Computed values

crystal	space group	system	functional	E(ε) − E(0) [meV/atom]	⟨σ∥⟩ (tension positive) [GPa]
MnP-type NiSi	Pnma	+2.4% biaxial strain in the (001) plane	SevenNet-l3i5 (machine-learned potential)	8.381	4.425
GeSi2	P3m1	-0.8% (11-20) biaxial strain	PET-OMAD-S (machine-learned potential)	1.396	-1.354
O6PbSrTi2	Amm2	-2% (001) biaxial strain	SevenNet-l3i5+D3(BJ) (machine-learned potential)	6.848	-3.437
tetragonal silicon disulfide	I-42d	+0.8% (001) biaxial strain	PET-OMAD-S (machine-learned potential)	0.116	0.105